Calculated properties

[r2SCAN] Ir2PdGa3 (#123): computed E_gap = 0.0 eV